DFT results

We ran transition-state theory on rev-vdW-DF2//r2SCAN+rVV10 on the reaction RuO4 → RuO3* + O* at a full inhibitor layer of pivalic acid (bound by tBuCOOH → C5H9O2* + ½ H2; 3.9 per nm²) on bare TiN(100) (1.78 nm² cell, gas at 10 Pa) (remark: not checked against measurements; each molecule is taken to wait as the bound ion; from a constrained structure, not a true saddle; its electronic state is in doubt; the adsorbed precursor is ionized, so this holds only at about one per cell; the reference layer relaxed to a lower form; the top may be a constrained point on the way into the layer; with estimated vibrations) and found that its base-10 logarithm of the per-site net rate in s⁻¹ at 150 °C, assuming no competing reactions is -9.2, its base-10 logarithm of the per-site net rate in s⁻¹ at 250 °C, assuming no competing reactions is -7.3 and its base-10 logarithm of the per-site net rate in s⁻¹ at 350 °C, assuming no competing reactions is -6.0.
We ran transition-state theory on rev-vdW-DF2//r2SCAN+rVV10 on the reaction [C4H9S]* + Ti(NMe2)4 → NMe2* + [C4H9S]Ti(NMe2)3 (Ti(NMe2)4 = tetrakis(dimethylamido)titanium) at a full inhibitor layer of butanethiol (bound by BuSH + OH* → C4H9S* + H2O; 2.7 per nm²), less one molecule per cell, on non-crystalline TiO₂ with 4.1 surface OH groups per square nanometer (in-plane cell area 1.46 nm², pressure of the gas 10 Pa) (remark: not checked against measurements; no saddle was found; one patch of a glass that a learned potential made; the adsorbed product is only the whole precursor, with a bridging ligand; the products lie above the transition state; with estimated vibrations) and found that its base-10 logarithm of the per-site net rate in s⁻¹ at 150 °C, assuming no competing reactions is 2.9, its base-10 logarithm of the per-site net rate in s⁻¹ at 250 °C, assuming no competing reactions is 3.1 and its base-10 logarithm of the per-site net rate in s⁻¹ at 350 °C, assuming no competing reactions is 3.1.
We ran transition-state theory on r2SCAN+rVV10 on the reaction H2 → H* + H* on bare WC(0001), ending in W (0.88 nm² cell, gas at 10 Pa) (remark: this method missed its lab check on barriers; assumes that the H is carried off) and found that its base-10 logarithm of the per-site net rate in s⁻¹ at 150 °C, assuming no competing reactions is 5.3, its base-10 logarithm of the per-site net rate in s⁻¹ at 250 °C, assuming no competing reactions is 5.2, its base-10 logarithm of the per-site net rate in s⁻¹ at 350 °C, assuming no competing reactions is 5.1 and its base-10 logarithm of the per-site net rate in s⁻¹ at 450 °C, assuming no competing reactions is 5.0.
When the reaction O-[C3H9Si]* + MoOF4 → O-MoOF3* + [C3H9Si]F at a full inhibitor layer of (dimethylamino)trimethylsilane (bound by SiMe3(NMe2) + H* → SiC3H9* + C2H7N; 2.7 per nm²) on non-crystalline Al₂O₃ with 7.2 surface OH groups per square nanometer (in-plane cell area 1.11 nm², pressure of the gas 10 Pa) is calculated with transition-state theory on r2SCAN+rVV10 (remark: not checked against measurements; an unconfirmed saddle; one patch of a glass that a learned potential made; the slab has a lower form; with estimated vibrations), the base-10 logarithm of the per-site net rate in s⁻¹ at 250 °C, assuming no competing reactions is -3.0, the base-10 logarithm of the per-site net rate in s⁻¹ at 400 °C, assuming no competing reactions is -2.6 and the base-10 logarithm of the per-site net rate in s⁻¹ at 550 °C, assuming no competing reactions is -2.3.
We ran transition-state theory on rev-vdW-DF2//r2SCAN+rVV10 on the reaction N-H* + MoCl5 → N-MoCl4* + HCl on α-cristobalite SiO₂(101) slab terminated with NH₂ at 4.9 groups/nm² (in-plane cell area 1.63 nm², pressure of the gas 10 Pa) (remark: this method missed its lab check on sticking probabilities; the adsorbed by-product has given its proton to another atom; the slab has a lower form; the surface is metastable, as it has a lower form) and found that its base-10 logarithm of the per-site net rate in s⁻¹ at 150 °C, assuming no competing reactions is 4.2, its base-10 logarithm of the per-site net rate in s⁻¹ at 250 °C, assuming no competing reactions is 4.1, its base-10 logarithm of the per-site net rate in s⁻¹ at 350 °C, assuming no competing reactions is 4.1 and its base-10 logarithm of the per-site net rate in s⁻¹ at 450 °C, assuming no competing reactions is 3.8.
When the reaction C3H9Si* + H2O → C3H10OSi + H* at a full inhibitor layer of chlorotrimethylsilane (bound by SiMe3Cl + H* → SiC3H9* + HCl; 2.5 per nm²) on amorphous HfO2 with 6.7 OH per nm² (1.19 nm² cell, gas at 10 Pa) is calculated with transition-state theory on HSE06-D3(BJ)//r2SCAN+rVV10 (remark: r2SCAN+rVV10 missed its lab check on layers' densities and losses; one patch of a glass that a learned potential made; with estimated vibrations), the base-10 logarithm of the per-site net rate in s⁻¹ at 150 °C, assuming no competing reactions is -14.3, the base-10 logarithm of the per-site net rate in s⁻¹ at 250 °C, assuming no competing reactions is -11.5, the base-10 logarithm of the per-site net rate in s⁻¹ at 350 °C, assuming no competing reactions is -9.6 and the base-10 logarithm of the per-site net rate in s⁻¹ at 450 °C, assuming no competing reactions is -8.2.
When the reaction WF6 → WF5* + F* on bare Mo(110) (1.12 nm² cell, gas at 10 Pa) is calculated with transition-state theory on rev-vdW-DF2//r2SCAN+rVV10 (remark: this method missed its lab check on sticking probabilities; a higher saddle may lie on the way; a lower path may exist; the adsorbed molecule has a nearly broken bond; the product can fall back, so it assumes a further step that takes 1 s), the base-10 logarithm of the per-site net rate in s⁻¹ at 150 °C, assuming no competing reactions is 3.1, the base-10 logarithm of the per-site net rate in s⁻¹ at 250 °C, assuming no competing reactions is 2.5, the base-10 logarithm of the per-site net rate in s⁻¹ at 350 °C, assuming no competing reactions is 2.1 and the base-10 logarithm of the per-site net rate in s⁻¹ at 450 °C, assuming no competing reactions is 1.9.
We ran transition-state theory on r2SCAN+rVV10 on the reaction [C6H13S]* + Hf(NMe2)4 → NMe2* + [C6H13S]Hf(NMe2)3 (Hf(NMe2)4 = tetrakis(dimethylamido)hafnium) at a full inhibitor layer of hexanethiol (bound by HexSH → C6H13S* + ½ H2; 6.1 per nm²) on clean tungsten (110) surface (in-plane cell area 1.48 nm², pressure of the gas 10 Pa) (remark: not checked against measurements; from a constrained structure, not a true saddle; the final products' energy is unknown; with estimated vibrations) and found that its base-10 logarithm of the per-site net rate in s⁻¹ at 150 °C, assuming no competing reactions is -135.6, its base-10 logarithm of the per-site net rate in s⁻¹ at 250 °C, assuming no competing reactions is -111.0 and its base-10 logarithm of the per-site net rate in s⁻¹ at 350 °C, assuming no competing reactions is -94.2.